Computed values

formula & symmetry & functional & remark & highest-frequency Γ mode without LO–TO splitting [cm-1] \\
\hline
Zr2VNiGe2 (zirconium vanadium nickel germanide) & P-4m2 & DFT-LDA & without LO-TO splitting & 321 \\
intermetallic Hf2NbTl & Cmcm & PET-OMat-S (machine-learned potential) & without LO-TO splitting & 165 \\